Simulation summary

r2SCAN on HSE06 geometries run on monoclinic zirconium oxide, complex of substitutional carbon on the oxygen site and substitutional hafnium on the zirconium site, charge +3, spin 1/2, on the O site with 3 Zr at a mean 2.09 Å, about C1 symmetry, nucleus: O with 1 C at 1.38 Å and 2 Zr at 2.21 to 2.22 Å, 1.38 Å from the atom with the most spin finished: ¹⁷O CQ = -7.24 MHz, N↑ − N↓ in the atom's Voronoi cell = 0.103 electrons
r2SCAN on HSE06 geometries run on monoclinic HfO2 (space group P21/c), Rh on Hf's site, charge -2, spin 1/2, about C1 symmetry, nucleus: O with 2 Hf at 1.98 Å and 1 Rh at 2.20 Å, 2.2 Å from the atom with the most spin finished: ¹⁷O CQ = -1.35 MHz, N↑ − N↓ in the atom's Voronoi cell = 0.099 electrons